formula  space group  measured  functional  result
Cs$_{2}$FeCl$_{6}$  Fm-3m, no. 225  -  r2SCAN+U  mass density 3.30 g/cm³; density of states at the Fermi energy 0.59 per eV per atom
ThOsAl2P  I4mm  -  r2SCAN meta-GGA  mass density 8.97 g/cm³; crystal binding energy relative to isolated atoms 5.75 eV atom⁻¹; density of states at the Fermi energy 0.37 per eV per atom
Lu$_{2}$ThS$_{4}$  P2/m, no. 10  -  r2SCAN meta-GGA  mass density 7.10 g/cm³; crystal binding energy relative to isolated atoms 5.99 eV atom⁻¹; density of states at the Fermi energy 0.357 per eV per atom
Ba$_{2}$MnAs$_{2}$  Ibam, no. 72  -  GGA-PBE  mass density 5.18 g/cm³; decomposition energy (negative if stable) 9 meV per atom; crystal binding energy relative to isolated atoms 3.61 eV atom⁻¹
FeRh$_{2}$Zn  P4/mmm, no. 123  -  r2SCAN meta-GGA  mass density 10.20 g/cm³; decomposition energy (negative if stable) -26 meV per atom; crystal binding energy relative to isolated atoms 4.65 eV atom⁻¹; density of states at the Fermi energy 0.22 per eV per atom
K$_{5}$Cu$_{4}$O$_{9}$  Immm, no. 71  -  r2SCAN meta-GGA  mass density 3.08 g/cm³; decomposition energy (negative if stable) 82 meV per atom; crystal binding energy relative to isolated atoms 3.60 eV atom⁻¹
RuS2Br6  C2/c  -  r2SCAN+rVV10  mass density 4.07 g/cm³; crystal binding energy relative to isolated atoms 2.62 eV atom⁻¹
KBeP  P-6m2, no. 187  -  r2SCAN meta-GGA  mass density 2.11 g/cm³; decomposition energy (negative if stable) 36 meV per atom; crystal binding energy relative to isolated atoms 3.24 eV atom⁻¹
Li3Cu  R-3m  -  r2SCAN meta-GGA  mass density 2.30 g/cm³; decomposition energy (negative if stable) 91 meV per atom; crystal binding energy relative to isolated atoms 2.08 eV atom⁻¹; density of states at the Fermi energy 0.34 per eV per atom
Sr$_{3}$Ni$_{2}$O$_{4}$(PO$_{4}$)$_{2}$  C2/m, no. 12  -  r2SCAN+U  mass density 4.43 g/cm³; decomposition energy (negative if stable) 65 meV per atom; density of states at the Fermi energy 0.32 per eV per atom
Ca$_{2}$LaBiO$_{6}$  P2$_{1}$, no. 4  -  GGA-PBE  mass density 5.86 g/cm³; decomposition energy (negative if stable) -32 meV per atom; crystal binding energy relative to isolated atoms 5.34 eV atom⁻¹
RbCrO$_{2}$  I-42d, no. 122  -  r2SCAN+U  mass density 4.29 g/cm³; decomposition energy (negative if stable) 178 meV per atom; density of states at the Fermi energy 0.07 per eV per atom
Sr2CoMoO6  C2/m  -  PBE+U  mass density 5.56 g/cm³
double perovskite LiLa$_{2}$RuO$_{6}$  -  -  r2SCAN meta-GGA  mass density 6.51 g/cm³; decomposition energy (negative if stable) -51 meV per atom; crystal binding energy relative to isolated atoms 5.99 eV atom⁻¹
AgSr$_{2}$O$_{3}$  Immm, no. 71  -  r2SCAN meta-GGA  mass density 5.85 g/cm³; decomposition energy (negative if stable) -10 meV per atom; crystal binding energy relative to isolated atoms 4.61 eV atom⁻¹; density of states at the Fermi energy 0.10 per eV per atom
Y$_{2}$MnCo$_{3}$  Pmna, no. 53  -  r2SCAN meta-GGA  mass density 6.98 g/cm³; crystal binding energy relative to isolated atoms 4.38 eV atom⁻¹; density of states at the Fermi energy 0.57 per eV per atom
Ba2P7Cl  P21/m  -  GGA-PBE  mass density 3.34 g/cm³; decomposition energy (negative if stable) 1 meV per atom; crystal binding energy relative to isolated atoms 3.81 eV atom⁻¹
K3AsS4  I-43m  -  r2SCAN meta-GGA  mass density 2.37 g/cm³; decomposition energy (negative if stable) 24 meV per atom; crystal binding energy relative to isolated atoms 3.18 eV atom⁻¹
CsAs$_{3}$F$_{10}$  P2$_{1}$, no. 4  -  r2SCAN meta-GGA  mass density 3.39 g/cm³; crystal binding energy relative to isolated atoms 3.70 eV atom⁻¹
Ba$_{2}$Sn  Pnma, no. 62  -  r2SCAN meta-GGA  mass density 4.90 g/cm³; decomposition energy (negative if stable) -64 meV per atom; crystal binding energy relative to isolated atoms 3.21 eV atom⁻¹
ScRu$_{2}$Pd$_{2}$Al$_{3}$  P-4m2, no. 115  -  r2SCAN meta-GGA  mass density 7.83 g/cm³; crystal binding energy relative to isolated atoms 5.31 eV atom⁻¹; density of states at the Fermi energy 0.266 per eV per atom
CuCrBr$_{5}$  C2/m, no. 12  -  r2SCAN+rVV10  mass density 4.76 g/cm³; crystal binding energy relative to isolated atoms 2.95 eV atom⁻¹
TlSbSe2  Amm2  -  r2SCAN+rVV10  mass density 7.12 g/cm³; decomposition energy (negative if stable) 52 meV per atom; crystal binding energy relative to isolated atoms 2.98 eV atom⁻¹
zavaritskite (BiOF)  -  density 9.21 g/cm³ (zavaritskite, from X-ray cell)  r2SCAN meta-GGA  mass density 9.30 g/cm³
GdPdCd  P-62m, no. 189  -  GGA-PBE  mass density 9.25 g/cm³; decomposition energy (negative if stable) -7 meV per atom; crystal binding energy relative to isolated atoms 3.40 eV atom⁻¹; density of states at the Fermi energy 0.89 per eV per atom
Rh2VGa  Fm-3m  -  r2SCAN meta-GGA  mass density 9.88 g/cm³; crystal binding energy relative to isolated atoms 5.18 eV atom⁻¹; density of states at the Fermi energy 0.80 per eV per atom
Mg$_{2}$ZrCl$_{2}$F$_{6}$  C2/m, no. 12  -  r2SCAN meta-GGA  mass density 2.67 g/cm³; decomposition energy (negative if stable) 58 meV per atom; crystal binding energy relative to isolated atoms 4.98 eV atom⁻¹
Na2Mn2OSe2  I4/mmm  -  r2SCAN+rVV10  mass density 4.32 g/cm³; decomposition energy (negative if stable) -6 meV per atom; crystal binding energy relative to isolated atoms 3.89 eV atom⁻¹
RbFe$_{2}$Te$_{3}$  Cmcm, no. 63  -  r2SCAN+rVV10  mass density 5.12 g/cm³; decomposition energy (negative if stable) -22 meV per atom; crystal binding energy relative to isolated atoms 3.51 eV atom⁻¹
HfNi$_{4}$Si  Cmmm, no. 65  -  r2SCAN meta-GGA  mass density 9.87 g/cm³; decomposition energy (negative if stable) 36 meV per atom; crystal binding energy relative to isolated atoms 5.51 eV atom⁻¹; density of states at the Fermi energy 0.59 per eV per atom
Na4SnTe4  P-421c  Na4SnTe4 (orthorhombic, P212121): density 4.15 g/cm³ (direct density measurement)  GGA-PBE  mass density 3.83 g/cm³; decomposition energy (negative if stable) -16 meV per atom; crystal binding energy relative to isolated atoms 2.62 eV atom⁻¹
LiMn2TeO6  Pc  -  GGA-PBE  mass density 4.93 g/cm³; decomposition energy (negative if stable) 86 meV per atom; crystal binding energy relative to isolated atoms 4.57 eV atom⁻¹